the reaction BH2Cl* → BH2* + Cl* on Mo(321) by harmonic transition-state theory on r2SCAN+rVV10//rev-vdW-DF2 (remark: the same calculation in rev-vdW-DF2 missed its lab check on barriers) -> log10 k_fwd (s⁻¹) at 200 °C 12.7, log10 k_fwd (s⁻¹) at 300 °C 12.7, log10 k_fwd (s⁻¹) at 400 °C 12.8, 300 °C reverse rate constant per site at unit coverages, log10(k/s⁻¹) -2.6, log10 of the probability of reaction per surface impingement from the gas at 300 °C 0.0